Calculated properties

Q: What does G0W0@ωB97X-D3(BJ)//ωB97X-D3(BJ) give for gaseous ZnMe(OtBu) (name: (tert-butoxo)(methyl)zinc) (remark: not checked against measurements)?
A: The binding energy of occupied level 2 counted down from the HOMO, degenerate levels counted once is 9.7 eV, the binding energy of occupied level 3 counted down from the HOMO, degenerate levels counted once is 11.0 eV, the binding energy of occupied level 4 counted down from the HOMO, degenerate levels counted once is 12.2 eV, the binding energy of occupied level 5 counted down from the HOMO, degenerate levels counted once is 12.8 eV, the binding energy of occupied level 6 counted down from the HOMO, degenerate levels counted once is 13.0 eV and the binding energy of occupied level 7 counted down from the HOMO, degenerate levels counted once is 13.8 eV.

Task: estimate the G0W0@ωB97X-D3(BJ)//ωB97X-D3(BJ) result for gaseous SnMe3(iPr) (name: isopropyltrimethyltin) (remark: not checked against measurements).
Answer: binding energy of occupied level 2 counted down from the HOMO, degenerate levels counted once 10.0 eV, binding energy of occupied level 3 counted down from the HOMO, degenerate levels counted once 12.1 eV, binding energy of occupied level 4 counted down from the HOMO, degenerate levels counted once 12.1 eV, binding energy of occupied level 5 counted down from the HOMO, degenerate levels counted once 13.7 eV, binding energy of occupied level 6 counted down from the HOMO, degenerate levels counted once 14.0 eV and binding energy of occupied level 7 counted down from the HOMO, degenerate levels counted once 14.3 eV

Q: What does G0W0@ωB97X-D3(BJ)//ωB97X-D3(BJ) give for gaseous GaCl2(dmp) (name: dichloro(3-dimethylaminopropyl)gallium) (remark: not checked against measurements)?
A: The binding energy of occupied level 2 counted down from the HOMO, degenerate levels counted once is 10.6 eV, the binding energy of occupied level 3 counted down from the HOMO, degenerate levels counted once is 10.8 eV, the binding energy of occupied level 4 counted down from the HOMO, degenerate levels counted once is 10.8 eV, the binding energy of occupied level 5 counted down from the HOMO, degenerate levels counted once is 11.4 eV, the binding energy of occupied level 6 counted down from the HOMO, degenerate levels counted once is 11.7 eV and the binding energy of occupied level 7 counted down from the HOMO, degenerate levels counted once is 12.6 eV.

Q: What does G0W0@ωB97X-D3(BJ)//ωB97X-D3(BJ) give for gaseous Sb(SiMe3)Cl2 (name: dichloro(trimethylsilyl)antimony) (remark: not checked against measurements)?
A: The binding energy of occupied level 2 counted down from the HOMO, degenerate levels counted once is 10.9 eV, the binding energy of occupied level 3 counted down from the HOMO, degenerate levels counted once is 11.3 eV, the binding energy of occupied level 4 counted down from the HOMO, degenerate levels counted once is 11.4 eV, the binding energy of occupied level 5 counted down from the HOMO, degenerate levels counted once is 11.5 eV, the binding energy of occupied level 6 counted down from the HOMO, degenerate levels counted once is 12.1 eV and the binding energy of occupied level 7 counted down from the HOMO, degenerate levels counted once is 12.4 eV.